DFT results

1. outward diffusion of C at the Al-terminated γ-TiAl(110) surface, indices of the four-atom cell, 1.5 C atoms/nm², from its most stable site up to 2.15 Å deep to that on the surface: rev-vdW-DF2 (remark: not checked against measurements) overall energy barrier without zero-point correction 2.22 eV, ZPE correction to the activation energy -0.04 eV, frequency factor at 300 °C 1e+13 s⁻¹
2. hydroxylated (001) surface of monoclinic HfO2, bearing 7.6 bridging OH groups per square nanometre, reaction O-H* + Ta(NMe2)5 → O-Ta(NMe2)4* + HNMe2 (first ligand exchange), in-plane supercell area 1.06 nm²: HSE06-D3(BJ)//r2SCAN+rVV10 (remark: r2SCAN+rVV10 missed its lab check on barriers; the path ends above the lowest product, and the step's own rise may be far lower) overall barrier height, largest energy difference between any state and a later, higher one, counting desorption 0.20 eV
3. hydroxylated α-Al2O3(0001), with 15.3 bridging OH per nm², reaction O-H* + (O)2HfCl2* → (O)3HfCl* + HCl (later ligand exchange; following O-H* + HfCl4 → O-HfCl3* + HCl and then O-H* + O-HfCl3* → (O)2HfCl2* + HCl; the grafted Hf is bonded to two O and one OH of the surface), 1.37 nm² cell: ωB97M-V//r2SCAN+rVV10 (remark: r2SCAN+rVV10 missed its lab check on barriers; a lower path may exist; may be largely strain; the path ends above the lowest product, and the step's own rise may be far lower; the saddle may be that of another motion) overall barrier height, largest energy difference between any state and a later, higher one, counting desorption 2.44 eV
4. rutile-structured SnO2 (110) surface without adsorbates, etch step *OH + *OH → *O + H2O(g) (H2O forming from OH and a neighbouring OH; once the site has reacted with 2 HBr), A_cell = 1.29 nm²: r2SCAN+rVV10 (remark: not checked against measurements; a higher saddle may lie on the way; includes a rearrangement after desorption; sensitive to the slab's thickness; the initial surface may have a lower form) overall activation barrier including desorption (largest uphill energy difference from any state to a later one) 2.57 eV
5. Si0.5Ge0.5(100)-(2×1), with one F on each dimer atom, etch step (*Si)SiF3 + F(g) → *Si• + SiF4(g) (F• breaking the last Si-Si back bond; once the site has reacted with 2 F2), Si site, starting bond distances to F/F/F/Si = 1.56/1.58/1.59/2.34 Å, 1.22 nm² cell: HSE06-D3(BJ)//r2SCAN+rVV10 (remark: this method missed its lab check on barriers; its electronic state is in doubt; no saddle was found; one random arrangement of the alloy; semilocal DFT tends to lower or remove radicals' barriers) maximum energy climb along the path through desorption, from any state to a later one 0.46 eV
6. outward diffusion of P at the Rh(111) surface, 1.8 P atoms/nm², from its most stable site 2.15 to 4.3 Å deep to that on the surface: r2SCAN+rVV10 on rescaled rev-vdW-DF2 geometries (remark: not checked against measurements; the slab may have a lower magnetic state; the saddle leads to a state with a displaced host atom) overall energy barrier without zero-point correction 0.79 eV
7. inward B diffusion at the δ-Ni2Si(100) surface with Ni termination, axes b < a < c, 1.9 B atoms/nm², from its most stable site up to 2.15 Å deep to that 2.15 to 4.3 Å deep: rev-vdW-DF2 (remark: not checked against measurements; a whole plane shifted sideways, so it may depend on the slab's size) overall energy barrier without zero-point correction 2.19 eV, ZPE correction to the activation energy 0 eV, frequency factor at 300 °C 5.4e+12 s⁻¹
8. S penetration into Ru(10-11), 1.5 S per nm², inward diffusion, most stable site on the surface to most stable site at 2.15–4.3 Å depth: RPBE on rescaled rev-vdW-DF2 geometries (remark: not checked against measurements; the saddle leads to a state with a displaced host atom) overall energy barrier without zero-point correction 5.74 eV
9. O penetration into Pt(111), weakest-bound of 7 O adatoms per supercell (14.8 atoms/nm²), from its preferred subsurface site in the top 2.15 Å to its preferred site 2.15 to 4.3 Å below the surface, others still adsorbed: r2SCAN+rVV10 on rescaled rev-vdW-DF2 geometries (remark: not checked against measurements; a host atom moved far off its site; metastable, as a structure with a displaced host atom lies lower; the saddle leads to a state with a displaced host atom) overall energy barrier without zero-point correction 1.92 eV
10. H/Ge(110), reaction GeH3(g) + H* → GeH4(g) (abstraction by a radical) at a surface Ge atom, in-plane supercell area 1.36 nm²: HSE06-D3(BJ)//r2SCAN+rVV10 with a ωB97M-V cluster correction (remark: r2SCAN+rVV10 missed its lab check on barriers; no saddle was found) overall barrier height, largest energy difference between any state and a later, higher one, counting desorption 0.22 eV
11. α-cristobalite SiO2(101) with 4.9 Cl per nm², etch step (*O)3SiCl + HF(g) + H2O(g) → (*O)2SiClF + *OH + H2O(g) (HF breaking the Si-O back bond, with H2O as the proton's relay), 1.63 nm² cell: RPBE//r2SCAN+rVV10 (remark: r2SCAN+rVV10 missed its lab check on barriers; a better way to the gas may need less) overall activation barrier including desorption (largest uphill energy difference from any state to a later one) 1.33 eV
12. β-Si3N4(0001) with NH2 at 6.0 × 10¹⁴ cm⁻² and NH at 6.0 × 10¹⁴ cm⁻², reaction N-Si(NCO)3* + NH3 → N-Si(NCO)2(NH2)* + HNCO (co-reactant's ligand exchange; following N-H* + Si(NCO)4 → N-Si(NCO)3* + HNCO; the grafted Si is bonded to one NH of the surface), A_cell = 1.50 nm²: RPBE//r2SCAN+rVV10 (remark: r2SCAN+rVV10 missed its lab check on barriers; a higher saddle may lie on the way; other bonds change too) largest energy rise from any state to any later state along the reaction coordinate, including product desorption 0.83 eV
13. SnF4(001) facet, ligand transfer F* + TiCl4 → Cl* + TiFCl3, which hands Cl to a top Sn atom (originally bonded to 6 F; already with 1 Cl in place of as many F), 1.65 nm² slab cell: rev-vdW-DF2//r2SCAN+rVV10 (remark: r2SCAN+rVV10 missed its lab check on barriers; a lower path may exist; the product has a lower form; the saddle may be that of another motion) maximum energy climb along the path through desorption, from any state to a later one 1.17 eV
14. outward diffusive transport of N at the mixed Si–Ti termination of TiSi(210), axes b < c < a, the most weakly bound atom of an adsorbed layer of 10.3 N atoms/nm² (10 per cell), with the others left on the surface, from its most stable site up to 2.15 Å deep to that on the surface: rev-vdW-DF2 (remark: not checked against measurements; the layer reconstructs the surface, and other reconstructions may be lower) overall energy barrier without zero-point correction 1.74 eV, ZPE correction to the activation energy -0.02 eV, frequency factor at 300 °C 7.1e+12 s⁻¹
15. outward diffusive transport of N at the mixed Si–Ti termination of Ti5Si3(0001), nitrogen overlayer of 10.4 atoms/nm² (5 per cell), most loosely bound atom migrating from its most stable interstitial site in the top 2.15 Å to its most stable adsorption site, others left adsorbed: RPBE on rescaled rev-vdW-DF2 geometries (remark: not checked against measurements; metastable, as a structure with one of the layer's atoms under the surface lies lower; the highest saddle may be that of a move along the surface) overall energy barrier without zero-point correction 2.95 eV
16. LaF3(0001), ligand transfer F* + Zn(CH3)2 → CH3* + ZnF(CH3), which hands CH3 to a top La atom (originally bonded to 9 F), 1.33 nm² cell: r2SCAN+rVV10 (remark: this method missed its lab check on barriers; a lower path may exist; the ligand ends on another atom) maximum energy climb along the path through desorption, from any state to a later one 2.63 eV
17. inward diffusion of O at the Si-terminated C49-TiSi2(021) surface, axes a < c < b, the most weakly bound atom of an adsorbed layer of 4.9 O atoms/nm² (4 per cell), with the others left on the surface, from its most stable site up to 2.37 Å deep to that 2.37 to 4.73 Å deep: RPBE on rescaled rev-vdW-DF2 geometries (remark: not checked against measurements; the real surface would probably be partly covered by its own adatoms) overall energy barrier without zero-point correction 1.77 eV
18. RuAl(110) with 6.0 Cl per nm² on its terrace, etch step *RuCl + *Cl → RuCl2(g) (the Ru is an adatom, and takes Cl from the terrace), 1.00 nm² cell: r2SCAN+rVV10 (remark: not checked against measurements; its electronic state is in doubt; r2SCAN+rVV10's magnetism here may be an artefact; the open-shell product is less sure) maximum energy climb along the path through desorption, from any state to a later one 4.33 eV